First-principles data

- ZrSiO4 [I41/amd], interstitial As, with the pure elements as reservoirs: HSE06 hybrid DFT (remark: a lower state may be missing; the guest may have taken a host atom's site; not checked against measurements) formation energy with Fermi level in mid gap 6.49 eV, most stable charge with Fermi level in mid gap 3 e, formation energy with Fermi level at valence band top (charge +3) -3.19 eV
- GaAl3P4 [P-43m], Rh incorporated on the Ga sublattice (Rh_Ga), an ordered alloy, with the pure elements as reservoirs: r²SCAN with HSE06 band edges (remark: not checked against measurements) formation energy with Fermi level in mid gap 2.11 eV, most stable charge with Fermi level in mid gap 0.00 e
- InAlP2 [P-4m2], interstitial Co, with the pure elements as reservoirs: rev-vdW-DF2 with HSE06 band edges (remark: a lower state may be missing; not checked against measurements) formation energy with Fermi level in mid gap 1.99 eV, most stable charge with Fermi level in mid gap 0.00 e
- MgZnSe2 [P-4m2], B incorporated on the Mg sublattice (B_Mg), an ordered alloy, with the pure elements as reservoirs: r²SCAN+rVV10 with HSE06 band edges (remark: not checked against measurements) formation energy with Fermi level in mid gap 3.71 eV, most stable charge with Fermi level in mid gap 1 e
- Si2CN4 [Aea2], Sn incorporated on the Si sublattice (Sn_Si), with the pure elements as reservoirs: rev-vdW-DF2 with HSE06 band edges (remark: not converged with the cell's size; not checked against measurements) formation energy with Fermi level in mid gap 3.97 eV, most stable charge with Fermi level in mid gap 0.00 e
- ferroelectric SrBi2Ta2O9, W incorporated on the Sr sublattice (W_Sr), with the pure elements as reservoirs: r²SCAN with HSE06 band edges (remark: not checked against measurements) formation energy with Fermi level in mid gap 2.78 eV, most stable charge with Fermi level in mid gap 4 e
- galena (PbS) [Fm-3m], Na on Pb's site, with the pure elements as reservoirs: HSE06 hybrid DFT (remark: not checked against measurements) formation energy with Fermi level in mid gap -1.29 eV, most stable charge with Fermi level in mid gap -1 e, formation energy with Fermi level at valence band top (charge -1) -0.89 eV
- MgZnO2 [Pmc21], interstitial N, an ordered alloy, with the pure elements as reservoirs: rev-vdW-DF2 with HSE06 band edges (remark: a lower state may be missing; not checked against measurements) formation energy with Fermi level in mid gap 3.84 eV, most stable charge with Fermi level in mid gap 1 e